Crystal; Space group; Case; Functional; Result
AlAsO4; Cmcm; -; evGW0@r²SCAN; calculated min. direct gap 6.456 eV
trigonal GaNbF6; #149; +1.6% isotropic strain within the (0001) plane; HSE03; calculated min. direct gap 3.997 eV
orthorhombic CsBrF2; #58; +0.5% isotropic strain within the (010) plane; GW (G0W0 from HSE06); calculated min. direct gap 8.205 eV
tetragonal GaAlPBi; #115; -; HSE06; calculated min. direct gap 0.363 eV
rhombohedral TlRb2KCl6; #148; -; HISS; "calculated min. direct gap 4.570 eV; harmonic average of the effective mass of holes over crystal directions 2.272 m₀; VRH shear modulus G 4.60 GPa; VRH-averaged elastic modulus E 12.53 GPa; Poisson's ratio (Voigt–Reuss–Hill average) 0.363; longitudinal wave velocity of the polycrystalline aggregate 2.602 km s⁻¹"
orthorhombic TaInTlKSe4; #23; -; DD-r²SCANH; calculated min. direct gap 2.931 eV
orthorhombic Al3BAs4; #25; lattice fixed to that of Al3BP4; M05; calculated min. direct gap 2.213 eV
monoclinic TiNa2O3; #15; -; TASK; calculated min. direct gap 4.766 eV
orthorhombic ZrSi2C3; #44; -; r2SCAN; calculated min. direct gap 0.601 eV
trigonal MgCaS2O8; #164; -; DD-r²SCANH; calculated min. direct gap 10.34 eV
hexagonal MoN2; #194; under uniaxial strain of +2.4% in the [1-100] direction; HSE06; calculated min. direct gap 1.489 eV
tetragonal NaRbS; #129; uniaxial strain ∥ [001]: +1%, transverse dimensions constant; HSE06@PBE; calculated min. direct gap 3.478 eV
orthorhombic CsH2I; #59; -; r2SCAN; calculated min. direct gap 4.889 eV
orthorhombic MgGaInO4; #74; -; LDA; calculated min. direct gap 2.135 eV
orthorhombic ZrMg2O4; #74; -; PBEsol; calculated min. direct gap 3.908 eV
monoclinic TlKRb2Cl4; #10; -; PBEsol; calculated min. direct gap 3.996 eV